Computed values

amorphous HfO2 with 6.7 OH/nm², inhibitor layer of pyridine (bound by pyridine → pyridine*), 0.8 molecules per nm² in a 1.19 nm² surface cell by r²SCAN+rVV10 (remark: one patch of a glass that a learned potential made; this layer may not form) => mean length of the N-Hf bonds to the surface 2.51 Å, mean Bader charge of a molecule's largest adsorbed fragment 0.04 e, change in the cell's dipole moment from the uninhibited surface (positive if its positive end points outward) 0.27 e Å